First-principles data

When orthorhombic Pca2_1 Hf0.5Zr0.5O2 with Y and Ge on 6.25% and 3.12% of the cation sites and compensating V_O on 1.56% of the O sites (zero stress, single Zr15Hf14Y2GeO63 SQS, single domain, axis 1 ∥ long axis, axis 3 ∥ P (fluorite reference)) is calculated with DFT-LDA (remark: not checked against measurements; functionals disagree widely), the e33 is -1.32 C m⁻².